* ordered Zr0.5Ti0.5N (R-3m), B-on-N substitution (next to 3 Ti and 3 Zr), 1 of 16 replaced: r2SCAN substitution energy 2.51 eV
* MgSiO3 (R32), Sn-on-Si substitution, 1 of 8 replaced: PBE substitution energy 3.36 eV
* Sn3SiGe2C6 (Cm), Ga-on-Ge substitution, 1 of 6 replaced: LDA (remark: doubtful: it includes the strain energy of another functional's geometry) substitution energy 0.56 eV
* vacancy-ordered double perovskite PtCs2Br6, In-on-Pt substitution, 1 of 4 replaced: r2SCAN substitution energy -1.25 eV